* surface reaction HBr(ads) → Br(ads) + H(ads) on Si-terminated C49-phase TiSi₂(021) (a < c < b setting): harmonic transition-state theory on r2SCAN+rVV10//rev-vdW-DF2 (remark: the same calculation in rev-vdW-DF2 missed its lab check on barriers) log10 kf(200 °C) in s⁻¹ 12.4, log10 kf(300 °C) in s⁻¹ 12.3, log10 kf(400 °C) in s⁻¹ 12.3, log10 of the reverse reaction rate per site in s⁻¹ at unit coverages and 300 °C -3.7, log10 of the reactive sticking coefficient at 300 °C -0.3